DFT results

Task: estimate the r²SCAN result for Sc$_3$La$_2$Si$_4$ (Pnma, no. 62).
Answer: resistivity × MFP, worst axis 50.8 ×10⁻¹⁶ Ω m²

Task: estimate the r²SCAN result for In$_2$PdMg$_4$ (Cmmm, no. 65).
Answer: mean net atomic charge of Mg from Bader analysis 1.45 e, mean net atomic charge of Pd from Bader analysis -2.93 e and mean net atomic charge of In from Bader analysis -1.44 e